Calculated properties

Task: estimate the DFT-r2SCAN result for tetragonal SrCa₂LaIr (P4/mmm).
Answer: average interband ε2 from 800 to 2500 nm 31.0, average 700–1350 nm optical absorption per particle volume for a small spherical nanoparticle in water 7.2 μm² per μm³ and average 400–700 nm optical absorption per particle volume for a small spherical nanoparticle in water 34.4 μm² per μm³

Q: What does DFT-r2SCAN give for Y2Ge3 (Fmmm)?
A: The average interband ε2 from 800 to 2500 nm is 21.4, the average 700–1350 nm optical absorption per particle volume for a small spherical nanoparticle in water is 4.8 μm² per μm³ and the average 400–700 nm optical absorption per particle volume for a small spherical nanoparticle in water is 11.8 μm² per μm³.

Q: What does DFT-r2SCAN give for tetragonal Sr₄LaIr (I4/m)?
A: The average interband ε2 from 800 to 2500 nm is 29.0, the average 700–1350 nm optical absorption per particle volume for a small spherical nanoparticle in water is 7.9 μm² per μm³ and the average 400–700 nm optical absorption per particle volume for a small spherical nanoparticle in water is 40.5 μm² per μm³.

Task: estimate the DFT-r2SCAN result for rhombohedral MnSn₂Sb₃Te₂ (R-3m).
Answer: average interband ε2 from 800 to 2500 nm 55.1, average 700–1350 nm optical absorption per particle volume for a small spherical nanoparticle in water 2.2 μm² per μm³ and average 400–700 nm optical absorption per particle volume for a small spherical nanoparticle in water 7.0 μm² per μm³

Task: estimate the DFT-r2SCAN result for tetragonal Ba₄FeZnN₂ (P4/mmm).
Answer: average interband ε2 from 800 to 2500 nm 10.7, average 700–1350 nm optical absorption per particle volume for a small spherical nanoparticle in water 10.3 μm² per μm³ and average 400–700 nm optical absorption per particle volume for a small spherical nanoparticle in water 27.1 μm² per μm³

Q: What does DFT-r2SCAN give for cubic TiW₃ (Fm-3m)?
A: The average interband ε2 from 800 to 2500 nm is 27.3, the average 700–1350 nm optical absorption per particle volume for a small spherical nanoparticle in water is 5.2 μm² per μm³ and the average 400–700 nm optical absorption per particle volume for a small spherical nanoparticle in water is 12.4 μm² per μm³.

Task: estimate the DFT-r2SCAN result for orthorhombic YGe₂ (Cmcm).
Answer: average interband ε2 from 800 to 2500 nm 26.8, average 700–1350 nm optical absorption per particle volume for a small spherical nanoparticle in water 5.9 μm² per μm³ and average 400–700 nm optical absorption per particle volume for a small spherical nanoparticle in water 18.4 μm² per μm³

Task: estimate the DFT-r2SCAN result for cubic TiTaRe₂ (Fm-3m).
Answer: average interband ε2 from 800 to 2500 nm 20.6, average 700–1350 nm optical absorption per particle volume for a small spherical nanoparticle in water 5.9 μm² per μm³ and average 400–700 nm optical absorption per particle volume for a small spherical nanoparticle in water 10.4 μm² per μm³

Q: What does DFT-r2SCAN give for orthorhombic GaAl₆ (Pbcm)?
A: The average interband ε2 from 800 to 2500 nm is 153.0, the average 700–1350 nm optical absorption per particle volume for a small spherical nanoparticle in water is 0.8 μm² per μm³ and the average 400–700 nm optical absorption per particle volume for a small spherical nanoparticle in water is 2.8 μm² per μm³.

Task: estimate the r2SCAN+rVV10 result for orthorhombic Ba₂InO (Cmcm).
Answer: average interband ε2 from 800 to 2500 nm 11.4, average 700–1350 nm optical absorption per particle volume for a small spherical nanoparticle in water 7.6 μm² per μm³ and average 400–700 nm optical absorption per particle volume for a small spherical nanoparticle in water 28.8 μm² per μm³

Q: What does DFT-r2SCAN give for Y8AuP3S4 (R-3m)?
A: The average interband ε2 from 800 to 2500 nm is 25.6, the average 700–1350 nm optical absorption per particle volume for a small spherical nanoparticle in water is 13.4 μm² per μm³ and the average 400–700 nm optical absorption per particle volume for a small spherical nanoparticle in water is 20.2 μm² per μm³.

Task: estimate the DFT-r2SCAN result for hexagonal MgIrB (P6₂22).
Answer: average interband ε2 from 800 to 2500 nm 18.4, average 700–1350 nm optical absorption per particle volume for a small spherical nanoparticle in water 5.0 μm² per μm³ and average 400–700 nm optical absorption per particle volume for a small spherical nanoparticle in water 10.9 μm² per μm³

Q: What does r2SCAN+rVV10 give for rhombohedral Bi₉Te (R3m)?
A: The average interband ε2 from 800 to 2500 nm is 75.1, the average 700–1350 nm optical absorption per particle volume for a small spherical nanoparticle in water is 1.7 μm² per μm³ and the average 400–700 nm optical absorption per particle volume for a small spherical nanoparticle in water is 6.9 μm² per μm³.

Q: What does DFT-r2SCAN give for orthorhombic Na₅Sb (Pmmn)?
A: The average interband ε2 from 800 to 2500 nm is 14.4, the average 700–1350 nm optical absorption per particle volume for a small spherical nanoparticle in water is 10.4 μm² per μm³ and the average 400–700 nm optical absorption per particle volume for a small spherical nanoparticle in water is 29.0 μm² per μm³.

Task: estimate the DFT-r2SCAN result for monoclinic YIrO₅ (C2/c).
Answer: average interband ε2 from 800 to 2500 nm 3.5, average 700–1350 nm optical absorption per particle volume for a small spherical nanoparticle in water 3.8 μm² per μm³ and average 400–700 nm optical absorption per particle volume for a small spherical nanoparticle in water 17.6 μm² per μm³

Q: What does DFT-r2SCAN give for tetragonal NiPb₂ (P4₂/mnm)?
A: The average interband ε2 from 800 to 2500 nm is 33.4, the average 700–1350 nm optical absorption per particle volume for a small spherical nanoparticle in water is 4.2 μm² per μm³ and the average 400–700 nm optical absorption per particle volume for a small spherical nanoparticle in water is 11.5 μm² per μm³.

Task: estimate the DFT-r2SCAN result for cubic Mg₂ZrIr (Fm-3m).
Answer: average interband ε2 from 800 to 2500 nm 28.3, average 700–1350 nm optical absorption per particle volume for a small spherical nanoparticle in water 3.0 μm² per μm³ and average 400–700 nm optical absorption per particle volume for a small spherical nanoparticle in water 23.8 μm² per μm³

Q: What does r2SCAN+rVV10 give for V2Se (P4/nmm)?
A: The average interband ε2 from 800 to 2500 nm is 43.0, the average 700–1350 nm optical absorption per particle volume for a small spherical nanoparticle in water is 4.6 μm² per μm³ and the average 400–700 nm optical absorption per particle volume for a small spherical nanoparticle in water is 11.9 μm² per μm³.

Q: What does DFT-r2SCAN give for Pd16S7 (I-43m)?
A: The average interband ε2 from 800 to 2500 nm is 33.2, the average 700–1350 nm optical absorption per particle volume for a small spherical nanoparticle in water is 5.8 μm² per μm³ and the average 400–700 nm optical absorption per particle volume for a small spherical nanoparticle in water is 18.2 μm² per μm³.

Task: estimate the DFT-r2SCAN result for monoclinic Pd₇Te₃ (C2/m).
Answer: average interband ε2 from 800 to 2500 nm 43.3, average 700–1350 nm optical absorption per particle volume for a small spherical nanoparticle in water 5.0 μm² per μm³ and average 400–700 nm optical absorption per particle volume for a small spherical nanoparticle in water 19.2 μm² per μm³

Task: estimate the DFT-r2SCAN result for Cu15Si4 (I-43d).
Answer: average interband ε2 from 800 to 2500 nm 51.9, average 700–1350 nm optical absorption per particle volume for a small spherical nanoparticle in water 4.7 μm² per μm³ and average 400–700 nm optical absorption per particle volume for a small spherical nanoparticle in water 18.1 μm² per μm³

Task: estimate the DFT-r2SCAN result for orthorhombic TiRu₃O₈ (Immm).
Answer: average interband ε2 from 800 to 2500 nm 14.3, average 700–1350 nm optical absorption per particle volume for a small spherical nanoparticle in water 9.4 μm² per μm³ and average 400–700 nm optical absorption per particle volume for a small spherical nanoparticle in water 15.7 μm² per μm³

Q: What does DFT-r2SCAN give for cubic Sr₂RhCd (Fm-3m)?
A: The average interband ε2 from 800 to 2500 nm is 20.9, the average 700–1350 nm optical absorption per particle volume for a small spherical nanoparticle in water is 6.2 μm² per μm³ and the average 400–700 nm optical absorption per particle volume for a small spherical nanoparticle in water is 35.2 μm² per μm³.

Task: estimate the r2SCAN+rVV10 result for cubic PaC (Fm-3m).
Answer: average interband ε2 from 800 to 2500 nm 7.1, average 700–1350 nm optical absorption per particle volume for a small spherical nanoparticle in water 10.1 μm² per μm³ and average 400–700 nm optical absorption per particle volume for a small spherical nanoparticle in water 16.1 μm² per μm³